Mn-doped (11-21)[1-100] symmetric tilt grain boundary in hcp Ru, on Ru sites, solute coverage 1.19 atoms/nm² | DFT-LDA | magnetic moment of the Mn solute: 1.94 μB